1. bare monoclinic-phase HfO<sub>2</sub> (-111) substrate, N atom (in C8H24N4Ta; bonded to 2 C and Ta; N-C 1.45 to 1.46 Å, N-Ta 2.02 Å) of the adsorbed product of the step Ta(NMe2)5 → Ta(NMe2)4* + NMe2*, 0.76 nm⁻² coverage: r²SCAN ΔSCF on r²SCAN+rVV10 geometries (remark: its lab check passed, but had no case like this; the product may have lower forms) N 1s binding energy (referenced to the vacuum level of the adsorbate-free surface, calibrated to one measured line) 403.27 eV
2. clean β-Si<sub>3</sub>N<sub>4</sub>(0001) slab, surface N atom (bonded to 2 Si, and to Ru of the adsorbate; 0.2 Å below the adsorbate-free surface's top heavy atom) beside intact adsorbed Ru(EtCp)2, 0.67 nm⁻² coverage: PBEsol ΔSCF on r²SCAN+rVV10 geometries (remark: its lab check passed, but had no case like this; the surface is metastable, as it has a lower form; partly dissociated, with a bond stretched by over 18%) N 1s binding energy (referenced to the vacuum level of the adsorbate-free surface, calibrated to one measured line) 402.82 eV, N 1s chemical shift referenced to the substrate's own N 1s line 0.01 eV
3. uncovered, distorted (100) face of TaN in its cubic phase, N atom (bonded to 3 C, and to Ta of the surface) of intact adsorbed NMe3, 0.65 nm⁻² coverage: r²SCAN ΔSCF on r²SCAN+rVV10 geometries (remark: its lab check passed, but had no case like this; the thin slab distorts; the surface is metastable, as it has a lower form; the slab is probably too thin, so it may be 0.4 eV off; the hole is probably overscreened in this small cell) E<sub>B</sub>(N 1s) (E<sub>F</sub> = 0, calibrated to one experimental line) 401.53 eV, N 1s chemical shift referenced to the substrate's own N 1s line 3.11 eV, core-hole screening contribution to the N 1s BE shift relative to the substrate signal 1.80 eV
4. hydroxylated (-111) face of monoclinic-phase ZrO<sub>2</sub> bearing 4.5 bridging OH groups per square nanometer, N atom (bonded to 2 C and Zr) of intact adsorbed ZrCp(NMe2)3, 0.75 nm⁻² coverage: PBEsol ΔSCF on r²SCAN+rVV10 geometries (remark: its lab check passed, but had no case like this; partly dissociated, with a bond stretched by over 18%; a bond of the surface opens) N 1s binding energy (referenced to the vacuum level of the adsorbate-free surface, calibrated to one measured line) 402.12 eV
5. NH-terminated TiN(111) (1 ML of NH on the sites of the next N layer), surface N atom (bonded to 3 Ti, and to Ta of the adsorbate; 0.2 Å above the adsorbate-free surface's top heavy atom) beside the adsorbed product of the step N-H* + Ta(NMe2)5 → N-Ta(NMe2)4* + HNMe2, 1.08 nm⁻² coverage: r²SCAN ΔSCF on r²SCAN+rVV10 geometries (remark: its lab check passed, but had no case like this; an idealized termination; the product may have lower forms) E<sub>B</sub>(N 1s) (E<sub>F</sub> = 0, calibrated to one experimental line) 396.46 eV, N 1s chemical shift referenced to the substrate's own N 1s line -0.76 eV, initial-state contribution to the N 1s core-level shift relative to the substrate peak -0.91 eV, core-hole screening contribution to the N 1s BE shift relative to the substrate signal 0.15 eV
6. bare anatase TiO2(101), N atom (bonded to 2 H and N; donating 2 H bonds to O) of intact adsorbed N2H4, coverage 0.86 per nm²: HSE06 ΔSCF on r²SCAN+rVV10 geometries N 1s binding energy (referenced to the vacuum level of the adsorbate-free surface, calibrated to one measured line) 405.19 eV
7. bare Ir(111), N atom (in C2H6N; bonded to 2 C, and to Ir of the surface) of the adsorbed product of the step Ti(NMe2)3* → Ti(NMe2)2* + NMe2* (earlier: Ti(NMe2)4 dissociates at its bond to NMe2), coverage 0.98 per nm²: RPBE ΔSCF on r²SCAN+rVV10 geometries (remark: its lab check passed, but had no case like this; the product may have lower forms) E<sub>B</sub>(N 1s) (E<sub>F</sub> = 0, calibrated to one experimental line) 397.44 eV
8. bare Ge(100) slab with p(2×2) dimer buckling, N atom (in C8H24N4Ta; bonded to 2 C and Ta; N-C 1.45 to 1.46 Å, N-Ta 2.04 Å) of the adsorbed product of the step Ta(NMe2)5 → Ta(NMe2)4* + NMe2*, 0.78 nm⁻² coverage: HSE06 ΔSCF on r²SCAN+rVV10 geometries (remark: its lab check passed, but had no case like this; the product may have lower forms) N 1s binding energy (referenced to the vacuum level of the adsorbate-free surface, calibrated to one measured line) 403.25 eV